Computed values

- COOH adsorbed on the Ir(211) surface with 1.6 preadsorbed acetylacetonate ligands per nm², 1.82 nm² cell, acac: acetylacetonate: rev-vdW-DF2 (remark: this method missed its lab check on clean surfaces; the layer has a lower arrangement that the search missed; the search may have missed a lower arrangement of the layer) formation energy referenced to gas-phase H2O, CH4 and H2 0.51 eV
- Sn_Ga point defect close to the interface of amorphous HfO2 on amorphous InGa3Zn2O8, 1.4 Å into the amorphous InGa3Zn2O8 from interface 1, at a site bonded to 5 O, Fermi level at the VBM of amorphous InGa3Zn2O8, against grey Sn and α-Ga: HISS (remark: one site in one model; includes a wider rearrangement of the stack; a lower state of another sort isn't counted; not converged with the cell's size; a hybrid's energy for a metal is a doubtful reference; not checked against measurements) E_f (q = +1) -2.37 eV
- Al(CH3)Cp adsorbed on Al-terminated NiAl(100): optB88-vdW//rev-vdW-DF2 (remark: the same calculation in rev-vdW-DF2 missed its lab check; an adsorbate's ring lies on the surface, and has nearly left its metal) formation energy referenced to solid Al and gas-phase CH4 and H2 4.05 eV
- CHCHCCHCHCHCO adsorbed on Rh(100): optB88-vdW//rev-vdW-DF2 (remark: the same calculation in rev-vdW-DF2 missed its lab check) formation energy referenced to gas-phase CH4, H2O and H2 5.74 eV